Calculated properties

Within DFT-r2SCAN, Sr2CaPd3As4 (space group P-4m2) is found to have an E_form of -0.92 eV atom⁻¹.
NbVGe2Sb2 (space group P4mm) was studied in DFT-r2SCAN, where its E_form equals -0.26 eV atom⁻¹.
FeRuIr2 (space group Pmmm) was studied in DFT-r2SCAN, where its E_form equals -0.07 eV atom⁻¹.
Gd2SiO4(CO3) (space group P-1) was studied in DFT-r2SCAN, where its E_form equals -3.06 eV atom⁻¹.
BaAu6Ga2Ge2 (space group P-1) was studied in DFT-r2SCAN, where its E_form equals -0.25 eV atom⁻¹.
AgIn4Ga5 (space group C2) was studied in DFT-r2SCAN, where its E_form equals 0.05 eV atom⁻¹.
Mn3Pd6Zn (space group P-1) was studied in DFT-r2SCAN, where its E_form equals -0.49 eV atom⁻¹.
Within r2SCAN+rVV10, Pb2UCl8 (space group C2/m) is found to have an E_form of -1.75 eV atom⁻¹.
Rh4Pd (space group Immm) was studied in DFT-r2SCAN, where its E_form equals 0.05 eV atom⁻¹.
Mg2PtSn2 (space group P-1) was studied in DFT-r2SCAN, where its E_form equals -0.44 eV atom⁻¹.
Within DFT-r2SCAN, Mg2Rh3In (space group P4/mmm) is found to have an E_form of -0.53 eV atom⁻¹.
Within DFT-r2SCAN, Zr5Pd3 (space group Pmmm) is found to have an E_form of -0.51 eV atom⁻¹.
Ag7V16O40 (space group Cm) was studied in r2SCAN+U, where its E_form equals -2.05 eV atom⁻¹.
Within DFT-r2SCAN, KPO3NH3 (space group P21/c) is found to have an E_form of -1.54 eV atom⁻¹.
Within r2SCAN+U+rVV10, CuSb2Xe4F20 (space group I-4) is found to have an E_form of -1.62 eV atom⁻¹.
Ti13Ir8Al9 (space group R3m) was studied in DFT-r2SCAN, where its E_form equals -0.92 eV atom⁻¹.
Ti2Co2Sn (space group R-3m) was studied in DFT-r2SCAN, where its E_form equals -0.30 eV atom⁻¹.
Within r2SCAN+rVV10, CrZr3S8 (space group R-3m) is found to have an E_form of -1.47 eV atom⁻¹.
SrPd6Ga12 (space group R-3m) was studied in DFT-r2SCAN, where its E_form equals -0.51 eV atom⁻¹.
Within DFT-r2SCAN, Ni2GeTe (space group Pmmn) is found to have an E_form of -0.17 eV atom⁻¹.
Within r2SCAN+rVV10, BaSrZnSe3 (space group Pnma) is found to have an E_form of -1.86 eV atom⁻¹.
Within DFT-r2SCAN, Rb2CdZn2O4 (space group C2/m) is found to have an E_form of -1.45 eV atom⁻¹.
Within r2SCAN+rVV10, C12H14CoN4O6 (space group P-1) is found to have an E_form of -0.41 eV atom⁻¹.
CaAu2GaSn (space group P4/nmm) was studied in DFT-r2SCAN, where its E_form equals -0.55 eV atom⁻¹.
Within r2SCAN+rVV10, Pd4AuTe8 (space group R-3m) is found to have an E_form of -0.23 eV atom⁻¹.
Rb3K3MnBr8 (space group R-3m) was studied in r2SCAN+U+rVV10, where its E_form equals -1.82 eV atom⁻¹.
Y3Sc4Pd4 (space group Immm) was studied in DFT-r2SCAN, where its E_form equals -0.63 eV atom⁻¹.
LaMg2H7 (space group P41212) was studied in DFT-r2SCAN, where its E_form equals -0.43 eV atom⁻¹.
Within DFT-r2SCAN, Pd12InBi3 (space group P4/mmm) is found to have an E_form of -0.30 eV atom⁻¹.
Within DFT-r2SCAN, CaRh2GeP (space group I4mm) is found to have an E_form of -0.99 eV atom⁻¹.
Within DFT-r2SCAN, Sc3Ag2Zn9 (space group Immm) is found to have an E_form of -0.27 eV atom⁻¹.
Tl2CaCl3F (space group Immm) was studied in r2SCAN+rVV10, where its E_form equals -2.15 eV atom⁻¹.